{"compound": "monoclinic ZrO₂", "space_group": "No. 14", "system": "osmium at the zirconium position, in the q = -2 charge state", "method": "DFT-r2SCAN", "Bader atomic charge at a single O site (distance to defect centre: 3.7 Å) [e]": -1.36, "Bader atomic charge at a single Zr site (distance to defect centre: 3.9 Å) [e]": 2.60, "Bader atomic charge at a single O site (distance to defect centre: 4.3 Å) [e]": -1.37, "Bader atomic charge at a single O site (distance to defect centre: 4.6 Å) [e]": -1.36}
{"compound": "hydroxylated m-HfO₂(1̄11) termination (per nm²: 2.3 terminal OH, 2.3 μ-OH, 2.3 H₂O)", "system": "surface O atom (bonded to H and Hf, and to Mg of the adsorbate; level with the adsorbate-free surface's top heavy atom) beside the adsorbed product of the step O-H* + MgCp2 → O-Mg(C5H5)* + CpH, surface coverage 0.76 nm⁻²", "method": "r²SCAN on r²SCAN+rVV10 geometries", "remark": "the product may have lower forms", "ground-state partial charge on O from Bader analysis [e]": -1.39, "final-state Bader charge of O, including the core-hole charge [e]": -0.88}